Calculated properties

Compound; System; Theory; Remark; Log10 of the uptake rate on Mo(110) over that on Si3N4 (150 °C)
clean Mo(110) vs. a-Si3N4, σ(NH2) = 4.3 nm⁻², σ(NH) = 4.3 nm⁻²; "initial uptake of bis(ethylbenzene)molybdenum after the inhibitor acetic acid (100 Pa; a full layer wherever it stays), precursor at 10 Pa"; transition-state theory on rev-vdW-DF2//r2SCAN+rVV10 (no better than guessing on published processes); "this method missed its lab check on sticking probabilities; first steps on ideal surfaces, not a film's selectivity; one patch of a glass that a learned potential made; the slab has a lower form; this approach missed its lab check on selectivity; uptake on Si3N4 is rough"; 3.0